HF on hydroxylated h-La2O3(0001) (10.0 OH/nm²), molecular adsorption, coverage 0.83 nm⁻²
functional: RPBE-D3//r²SCAN+rVV10
remark: not checked against measurements; one of several forms of this termination; the surface is metastable, as it has a lower form; at best metastable, as a reacted form is lower in r2SCAN+rVV10
electronic adsorption energy ΔE_ads, exothermic negative: -0.99 eV

atomic O adsorbed on hydroxylated monoclinic HfO2(-111), with 2.3 terminal OH, 2.3 bridging OH and 2.3 H2O per nm², 0.76 adsorbates per nm²
functional: rev-vdW-DF2//r²SCAN+rVV10
remark: not checked against measurements
electronic adsorption energy ΔE_ads, exothermic negative: -2.73 eV
energy of adsorption from half an isolated O2 molecule: 0.35 eV

CH2NH2* on Mo(110)
functional: RPBE//rev-vdW-DF2
remark: the same calculation in rev-vdW-DF2 missed its lab check
formation energy relative to CH4(g), NH3(g) and H2(g): 0.83 eV

CH3NCH adsorbate on Al-terminated γ-TiAl (110)
functional: r²SCAN+rVV10//rev-vdW-DF2
remark: the same calculation in rev-vdW-DF2 missed its lab check; the slab's lower magnetic state isn't used
formation energy relative to CH4(g), NH3(g) and H2(g): 2.02 eV

the Pd vacancy on Pd/Si-terminated Fe2P-type Pd2Si(10-10), ideal cut, lowest-energy termination
functional: PBEsol
remark: not checked against measurements; the crystal distorts easily, so it may depend on the cell
E_form^eff (T = 300 °C, vs. bulk crystal at exact stoichiometry): 0.38 eV

Al3Ta growth on the Al-terminated Al3Ta(110) surface by thermal ALD with sequential pulses of Ta(N(CH3)2)5 and then Al(CH3)3, doses: 10 Pa for 2 s then 100 Pa for 10 s, with 5 s purges
functional: a mean-field microkinetic model on rev-vdW-DF2 (worse than guessing on published processes)
remark: this model missed its lab check; the model has no sink for the precursor's carbon, so any that stays limits growth; saturation is unsure, as dense layers rebuild the surface; no growth of Al3Ta, with solid TaC favoured; that may be false, as this functional puts deposition too far uphill
net areal density of Al atoms added per cycle at 100 °C: 0.00 atoms/nm²
net areal density of Ta atoms added per cycle at 100 °C: 0.00 atoms/nm²
net areal density of Al atoms added per cycle at 200 °C: 0.00 atoms/nm²
net areal density of Ta atoms added per cycle at 200 °C: 0.00 atoms/nm²

Si substituting for Ti at the asymmetric 82° grain boundary (-1 3 -2)/(-1 0 1) in C54 TiSi2, lowest arrangement found, 9.93 antisite atoms per nm², with a the shortest axis and c the longest
functional: RPBE
remark: not checked against measurements; a lower structure may exist
mean segregation energy E_seg per antisite atom referenced to a substitutional site in bulk TiSi2 (negative = favorable): -1.73 eV

adsorbed palladium cluster of 2 atoms on clean TiN(100), lowest-energy isomer identified, without surface reaction
functional: r²SCAN+rVV10
remark: this method missed its lab check; the program warned about an electronic state
energy released per atom when isolated adatoms aggregate into the cluster (positive if exothermic): 0.32 eV
E_detach (one atom to an isolated adatom): 0.65 eV

gas-phase reaction AlH2Br → AlBr + H2
functional: transition-state theory on r²SCAN-D4//PBE0-D3(BJ) with Lindemann falloff
remark: the same calculation in ωB97M-V missed its lab check on main-group rates; the program warned about an electronic state
base-10 logarithm of the reaction rate constant in s⁻¹ at 300 °C in N2 at 100 Pa: -14.8

amorphous SiO2 with 4.1 OH per nm², N atom (in a molecule with no bond to the surface; bonded to 2 H and N; accepting 2 H bonds from O; one of 2 alike) of intact adsorbed N2H4, coverage 0.69 per nm²
functional: r²SCAN ΔSCF on r²SCAN+rVV10 geometries
remark: its lab check passed, but had no case like this; one small patch, and a learned potential made the glass; the surface is metastable, as it has a lower form
BE(N 1s) relative to E_vac of the surface prior to adsorption (single-line experimental calibration): 407.03 eV

unimolecular decomposition of the free CClI cation to I + CCl⁺
functional: ωB97M-V//ωB97X-D3(BJ)
remark: not checked against measurements
E_diss at 0 K: 2.03 eV

acetone adsorbed on Ru(0001), with a full layer of H in fcc hollows, molecular adsorption, coverage 0.99 nm⁻²
functional: vdW-DF2
remark: not checked against measurements; at best metastable, as a reacted form is lower in r2SCAN+rVV10
electronic adsorption energy ΔE_ads, exothermic negative: -0.34 eV

single Bi atom on unsupported graphene with a six-carbon pore, one hexagon in size, whose 6 pore-edge atoms are substituted by O
functional: HSE06+rVV10 on r²SCAN+rVV10 geometries
remark: the same calculation in r2SCAN+rVV10 missed its lab check; the top is a crossing of two electronic states
transition-state energy relative to the isolated atom, for passage through the sheet: 1.18 eV
transition-state energy for passing through the sheet, relative to an adatom on the pristine sheet: 1.38 eV

zinc-blende AlSb, substitutional Co impurity at the Al site
functional: r²SCAN+rVV10 with HSE06 band edges
remark: a further charge may be stable; this method missed its lab check
highest stable charge state: 0.00 e

monoclinic ZrO2 (space group P21/c), interstitial H, net spin 1 μB at charge 0 and 0 μB at charge -1, in a metastable form at charge 0
functional: HISS
remark: one charge is never the lowest (negative U); this method missed its lab check
trap level E_t − E_v (0/-1): 3.18 eV
trap depth E_c − E_t (0/-1): 2.96 eV

uncovered Cu(111) substrate, one impact of a neutral 50 eV Ar atom, projectile launched perpendicular to the surface, aimed to miss one top-layer copper atom by 0.71 Å and another by 1.90 Å, 0 K target, depths taken from the highest host atom, negative above it
functional: r²SCAN molecular dynamics
remark: one trajectory, not a mean
E_kin,slab(t = 0.6 fs): 0.00 eV
E_kin,slab(t = 4.6 fs): 0.00 eV
E_kin,slab(t = 8.7 fs): 0.00 eV
E_kin,slab(t = 12.8 fs): 0.00 eV
E_kin,slab(t = 17.7 fs): 0.26 eV
E_kin,slab(t = 20.7 fs): 4.78 eV

dimerized Si(100) slab (2×1 reconstruction, one terminal H per dimer atom), band of the Si-H stretch of SiH bonded to three Si (one mode per cell) at the reacting site after the step Si-H* + HfCp(NMe2)3 → Si-Hf(C5H5)(NMe2)2* + HNMe2, 1.2 nm² supercell
functional: PBEsol
remark: not checked against measurements; the product may have lower forms
absolute IR intensity A per cell (E-field perpendicular to the surface): 11 km/mol

adsorbate-free Al (111) facet, C atom (in C2H5Zn; bonded to 3 H and C) of reacted ZnEt2 (split into C2H5Zn (on Al) and C2H5 (on Al)), adsorbate coverage of 0.91 per nm²
functional: r²SCAN on r²SCAN+rVV10 geometries
remark: other products may be lower
C Bader charge (ground state): 0.01 e

reaction Cu(cyclo[CCHCHCHCH])* → Cu* + cyclo[CCHCHCHCH]* on Al-terminated θ-CuAl2(001)
functional: harmonic transition-state theory on rev-vdW-DF2
remark: this method missed its lab check on barriers; the surface itself rearranges; the saddle has no imaginary mode on a rigid slab
log10 of the backward rate constant in site⁻¹ s⁻¹ at 300 °C and unit coverages: 11.0

bismuth adatom on a free-standing trigonal-prismatic (2H) MoSe2 monolayer
functional: HSE06
remark: the defect holds the carrier little better than the perfect sheet does; the carrier is lower when delocalised; such values missed their lab check
trap level E_t − E_v (0/-1): 2.29 eV
trap depth E_c − E_t (0/-1): -0.31 eV
absolute (0/-1) transition level (vacuum level = 0): -3.43 eV

the gas-phase dissociation C6F14 → CF3CFCF2CF2CF2CF3 + F, parent molecule: perfluorohexane
functional: ωB97M-V//ωB97X-D3(BJ)
remark: not checked against measurements
BDE(0 K): 4.91 eV

an O vacancy near the interface of amorphous ZrO2 on amorphous SiO2, 1.2 Å into the amorphous ZrO2 from interface 1, total charge +2, reaction: H in the O vacancy + H on a nearby anion → the vacancy + H2
functional: HISS
remark: one path at one site in one model; an end point may not be fully relaxed; not checked against measurements
reaction energy (negative = exothermic): -0.55 eV

formation of In(OH)2(NH2)(H2O) and InF(OH)2(H2O) from HF and In(OH)2(NHIn(OH)2(H2O))(H2O) in aqueous solution, pure water as a continuum only, non-dissociated solutes at 1 mol/L
functional: r²SCAN-D4/SMD//B3LYP-D4
remark: checked against only a few measurements; the continuum hydrates HF too weakly
Gibbs free energy of reaction at 25 °C: -46.2 kJ mol⁻¹

NaCl-type Al0.75Sc0.25N with zinc substituting for 2.08% of the cations and oxygen for 2.08% of the anions, unstressed, disorder represented by a single Al35Sc12ZnN47O quasirandom cell
functional: r²SCAN+rVV10
effective coordination of Al atoms: 5.9
mean interatomic distance from Al to its bonded neighbors: 2.054 angstrom
effective coordination of Sc atoms: 5.9
mean interatomic distance from Sc to its bonded neighbors: 2.151 angstrom
effective coordination of Zn atoms: 5.8
mean interatomic distance from Zn to its bonded neighbors: 2.141 angstrom